Computed values

Compound, Space group, Method, Remark, "Energy of mixing ΔE_mix (reference states: YCuSnS3 and InCuSnS3, both in space group Ama2) [meV per atom]"
YInCu2Sn2S6, C2, LAK, doubtful: it includes the strain energy of another functional's geometry, 1.704